Calculated properties

An O atom (bonded to 2 Ga and 1 Zn; 2.96 Å from the defect) at an O vacancy holding one H (charge -1; as H on metal; the missing O was bonded to 1 In, 1 Ga and 1 Zn; nearest metals Zn at 1.6 Å, Ga at 2.1 Å, In at 2.7 Å, In at 3.6 Å and In at 3.7 Å) in low-density a-InGaZnO4 (ρ = 5.24 g/cm³) was studied in DFT-r2SCAN (remark: such values missed their lab check; a learned potential made the glass; metals trap two of the electrons, and in HSE06 such forms are almost never as stable as charge +1; includes a lasting rearrangement of the glass), where its electric quadrupole coupling constant C_Q of the O-17 nucleus equals 5.73 MHz and its electric field gradient asymmetry parameter equals 0.60.